DFT results

Calculations on Be on W's site in W2C (space group P-31m) (rich limits set by the pure elements or spontaneous vacancies, ignoring other compounds) with RPBE on r2SCAN geometries (remark: not checked against measurements) yield a solution energy of Be under W-rich conditions, relative to bulk Be of 0.70 eV and a solution energy of Be under C-rich conditions, relative to bulk Be of 0.64 eV.

With r2SCAN+rVV10, we obtain for one Ne atom in amorphous-phase MgAl$_{2}$O$_{4}$ (at the minimum-energy site of one simulation cell, centre 2.65 Å from the closest atom of the guest-free glass, closest contact Ne···O = 2.70 Å) (remark: not checked against measurements; a learned potential made the glass) a solution energy E$_{sol}$ (gas-phase reference, negative = bound) of -0.03 eV and a ZPE correction to the solution energy of 0.02 eV.

With PBEsol on r2SCAN geometries, we obtain for the point defect Li$_{Au}$ in cubic gold (Au) (space group Fm$\bar{3}$m) (remark: not checked against measurements) a Li defect formation energy (reference: elemental bulk Li) of -1.36 eV.

With PBEsol on r2SCAN geometries, we obtain for a Bi atom occupying an Al lattice site in Ni₂Al₃ (space group P3̄m1) (lowest of the nonequivalent sites, elemental-reference or zero-vacancy-energy bounds for the rich limits, equilibrium with other compounds disregarded) (remark: not checked against measurements) a solution energy of Bi under Ni-rich conditions, relative to bulk Bi of 0.76 eV and a solution energy of Bi under Al-rich conditions, relative to bulk Bi of 1.80 eV.

Calculations on the point defect Bi$_{Zr}$ in orthorhombic zirconium disilicide (ZrSi$_{2}$) (space group Cmcm) with RPBE on r2SCAN geometries (remark: not checked against measurements) yield a Bi impurity formation energy, referenced to bulk Bi and bulk Zr of 5.45 eV.

With RPBE on r2SCAN geometries, we obtain for the point defect Zr$_{Rh}$ in cubic rhodium aluminide (RhAl) (space group Pm$\bar{3}$m) (remark: not checked against measurements; may not be converged with the cell's size) a Zr impurity formation energy, referenced to bulk Zr and bulk Rh of 3.05 eV.

With RPBE on r2SCAN geometries, we obtain for the point defect Ru$_{i}$ in tetragonal Ta$_{4}$N$_{5}$ (space group I4/m) (remark: not checked against measurements) a Ru defect formation energy (reference: elemental bulk Ru) of 3.82 eV.

With PBEsol on r2SCAN geometries, we obtain for interstitial Be in ZrN (space group Fm-3m) (remark: not checked against measurements) a Be defect formation energy (reference: elemental bulk Be) of 4.44 eV.

With r2SCAN+rVV10 on rescaled r2SCAN geometries, we obtain for the point defect S$_{i}$ in orthorhombic molybdenum hemicarbide (Mo$_{2}$C) (space group Pbcn) (most stable configuration, S chemical potential from H$_{2}$S (reactant) and H$_{2}$ (product)) (remark: not checked against measurements; the lowest interstitial has a host atom off its site, which may take a high barrier to reach; in the undisturbed crystal it would dissolve less, bind to vacancies more strongly and perhaps move faster) a solution energy without ZPE correction of 3.02 eV and a heat of solution with the ZPE correction calculated in r2SCAN of 2.95 eV.

With r2SCAN+rVV10 on rescaled r2SCAN geometries, we obtain for carbon trapped by the nitrogen vacancy in hexagonal Ti$_{2}$AlN (space group P6$_{3}$/mmc) (C neighboring 6 Ti, incl. N vacancy formation, μ_C from CH$_{4}$ with H$_{2}$ as product, μ_N from pure N) (remark: not checked against measurements) a solution energy without ZPE correction of 3.10 eV and a heat of solution with the ZPE correction calculated in r2SCAN of 2.55 eV.

Calculations on the point defect Hf$_{Al}$ in cubic aluminium (Al) (space group Fm$\bar{3}$m) with PBEsol on r2SCAN geometries (remark: not checked against measurements) yield a Hf defect formation energy (reference: elemental bulk Hf) of -0.86 eV.

With r²SCAN, we obtain for an additional niobium atom in the amorphous MoN matrix (largest interstitial voids as initial sites, relaxed, arithmetic mean over sites) (remark: not checked against measurements; a learned potential made the glass) a solution energy with respect to elemental bulk Nb of -0.82 eV.

With RPBE on r2SCAN geometries, we obtain for the point defect In$_{Mo}$ in cubic Mo$_{3}$Al (space group Pm$\bar{3}$n) (remark: not checked against measurements) an In impurity formation energy, referenced to bulk In and bulk Mo of 2.43 eV.

With r²SCAN, we obtain for C trapped at a vacancy of N in Ta5N6 (space group P63/mcm) (C next to 5 Ta and 1 N, including the vacancy's formation, C taken from diamond, removed N referred to the pure element) (remark: not checked against measurements; the real crystal is probably full of vacancies, unlike this ideal one) a solution energy without ZPE correction of 1.02 eV.

With r²SCAN, we obtain for the point defect Pd$_{Al}$ in tetragonal TiAlN$_{2}$ (space group I4$_{1}$/amd) (alloy with ordered site occupancies) (remark: not checked against measurements) a Pd impurity formation energy, referenced to bulk Pd and bulk Al of 4.72 eV.

Calculations on Au on Ti's site in Ti3SiC2 (space group P63/mmc) (the lowest of the inequivalent sites) with RPBE on r2SCAN geometries (remark: not checked against measurements) yield an Au impurity formation energy, referenced to bulk Au and bulk Ti of 4.19 eV.